Simulation summary

Crystal; Case; Theory; Remark; Core-level Ir 4f7/2 binding energy (from the Fermi level, calibrated to one measured line) [eV]; Core-level Ir 4f7/2 binding-energy shift (relative to the substrate's own line) [eV]
p(2×2)-O/Ir(111) (0.25 ML, fcc hollow); "surface Ir atom (bonded to 9 Ir, and to N of the adsorbate; 1.1 Å below the adsorbate-free surface's top heavy atom) beside intact adsorbed NF3, coverage 0.98 per nm²"; RPBE ΔSCF on r2SCAN+rVV10 geometries; "its lab check passed, but had no case like this; at best metastable, as a reacted form is lower"; 60.55; -0.26